We ran r2SCAN+rVV10 on NaAg$_{2}$OsBr$_{8}$ (No. 10) and found that its magnetic moment is 0.00 μ_B/atom.
We ran r2SCAN+U on Gd4Cr4O11 (P1) and found that its magnetic moment is 0.00 μ_B/atom.
As measured, MnB2 (AlB2 type, P6/mmm) has a saturation moment per atom of 0.0633 μB. We ran DFT-r2SCAN on MnB$_{2}$ (No. 71) and found that its magnetic moment is 0.12 μ_B/atom.
We ran r2SCAN+U on maricite NaMnPO4 (Pnma) and found that its magnetic moment is 0.00 μ_B/atom.